{"compound": "SnTiV", "space_group": "I4/mmm", "method": "r²SCAN", "largest spin moment within a sphere [μB]": 1.54, "best other order less best altermagnet [meV per magnetic atom]": -0.2}
{"compound": "chromium heminitride", "space_group": "I4_1/amd", "method": "r²SCAN", "quadrupole coupling size (N) [MHz]": 0.502, "highest NQR line (N) [MHz]": 0.377}
{"compound": "Ni2PtRh6", "space_group": "C2/m", "method": "r²SCAN", "sizes of spin moments (with spin-orbit coupling, Ni) [μB]": 0.94, "sizes of spin moments (with spin-orbit coupling, Rh) [μB]": 0.36, "sizes of spin moments (with spin-orbit coupling, Pt) [μB]": 0.22, "net spin moment (with spin-orbit coupling) [μB per formula unit]": 4.05}
{"compound": "Cs4F12Pb3Tl", "space_group": "Im-3m", "method": "r²SCAN", "permittivity at 633 nm (ε1)": 2.0, "permittivity at 633 nm (ε2)": 0.15}